Computed values

| crystal | space group | system | theory | remark | result |
|---|---|---|---|---|---|
| Bi2Se3 | - | Cl substituting for Se (6-fold site) in a sheet, under +1% of biaxial strain in its plane, 4.76% Cl | DFT (PBE) | - | height between the outermost atoms 6.988 Å; mean distance from the doped site to its 6 nearest neighbours 3.206 Å; change in area per atom 0.000 % |
| C2SiSn | P-4m2, #115 | - | DFT (PBEsol) | - | calculated band gap 1.0 eV |
| AlCuNi6 | P4/mmm, #123 | Zn_{Cu}, sublattice concentration 1/4 | DFT (PBEsol) | - | density of states within about 0.4 eV of the Fermi level 1.098 states/eV per atom; spin polarisation near the Fermi level -33.86 %; net spin moment of the cell 8.398 μB; largest spin moment on one atom 0.419 μB |
| Ca2H4Ni | Cmmm, #65 | - | DFT (r2SCAN) | - | density of states within about 0.4 eV of the Fermi level 0.289 states/eV per atom |
| BeO2Zn | I-42d, #122 | Bi_{Zn}, sublattice concentration 1/8 | SevenNet-l3i5+D3(BJ) (machine-learned potential) | - | substitution energy 3.4 eV |
| delta′-NTi2 | - | (110) face, thickness t = 5.9 Å | vdW-DF-cx | - | work function 3.4 eV |
| Ag2LaO16W4Y | C2, #5 | - | vdW-DF-cx | - | energy of mixing from LaAgW2O8 and YAgW2O8 in the C2/m structure 5.246 meV/atom |
| wolframite InO4Ta | P2/c, #13 | (001) face, thickness t = 5.2 Å | DFT (PBE) | - | ionization energy 6.9 eV |
| rutile-type O2W | - | - | DFT (PBE) | doubtful | density of states within about 0.4 eV of the Fermi level 0.308 states/eV per atom |
| LaY2LuO6 | P3m1 | - | DFT (PBEsol) | - | energy of formation -3.5 eV/atom |
| GaInSSe | R3m, #160 | free-standing 2D crystal, 2-layer-thick film | hybrid DFT (HSE06) | - | calculated band gap 2.0 eV |
| O3RuTi | R3c, #161 | - | MACE-MPA-0 (machine-learned potential) | - | volume 10 Å³/atom |
| MgZnSe2 | R3m | (11-20) surface, 8.2 Å film | DFT-LDA | - | electron affinity 3.9 eV |
| Al3AsGaP3 | R3m, #160 | (11-20) face, thickness t = 7.8 Å | DFT-LDA | - | mean distance to the nearest neighbour 2.333 Å; distance between the film's outermost nuclei 6.565 Å; shortest distance between two atoms 2.298 Å |
| HgINa2S | P4/mmm, #123 | - | PET-OMAD-S (machine-learned potential) | - | bulk modulus 23 GPa |
| γ-N4Si3 | - | V_{Si}^0 (4-fold site), 28-atom simulation cell, Si-rich chemical potentials | DFT (PBEsol) | doubtful: it includes the strain energy of another functional's geometry | defect formation energy 9.8 eV |